When tetragonal Co4ZnGa3 (space group No. 123) is calculated with GGA-PBEsol, the enthalpy of formation is -0.28 eV per atom.
When tetragonal LaKF4 (space group No. 123) is calculated with WC, the enthalpy of formation is -3.71 eV per atom.